First-principles data

1. CsCl-type RuSi (Pm-3m, no. 221), Zn-for-Ru substitution (Zn<sub>Ru</sub>), sublattice concentration 1/16: HSE03 DOS within ~0.4 eV of E<sub>F</sub> 0.173 states/eV per atom
2. La<sub>4</sub>O (R-3m, no. 166): HSE06 DOS within ~0.4 eV of E<sub>F</sub> 0.849 states/eV per atom
3. MgLa<sub>2</sub>CoC (P4/mmm, no. 123): PBEsol DOS within ~0.4 eV of E<sub>F</sub> 0.685 states/eV per atom
4. CaPt<sub>3</sub>PdB (P6/mmm, no. 191): optB88-vdW DOS within ~0.4 eV of E<sub>F</sub> 0.444 states/eV per atom